[r2SCAN on HSE06 geometries] w-aluminium nitride, (Mg(Al)–Zn(Al)) defect complex, charge +1, spin 3/2, about C1 symmetry, nucleus: N with 2 Al at 1.87 Å, 1 Zn at 2.00 Å and 1 Mg at 2.04 Å, 3.31 Å from the atom with the most spin (remark: the ground state is unsure): ¹⁴N NQCC = 4.18 MHz, integrated spin magnetization in the atom's Voronoi volume = 0.513 electrons